Calculated properties

crystal  symmetry  case  theory  remark  result  experiment
Ag4CoCuW2  #123  -  SevenNet-0 (machine-learned potential)  -  VRH shear modulus G 48.27 GPa; polycrystalline Young's modulus (Hill) 130.0 GPa; C11 193.1 GPa; C12 156.9 GPa; C13 92.40 GPa; C33 206.1 GPa  -
MoNb6Pd  #65  external pressure of 12 GPa  SCAN  -  average DOS within approximately ±0.2 eV of the Fermi level 0.712 states/eV per atom  -
Cu2NiSn4  #12  -  HSE06  -  ΔHf -0.1 eV/atom  -
Se  R-3  at 1.5 GPa  r²SCAN+rVV10  doubtful  harmonic average of the effective mass of holes over crystal directions 1.784 m_0  Se (trigonal, P3121) at ambient pressure: hole mass 1.4 m_e (density-of-states)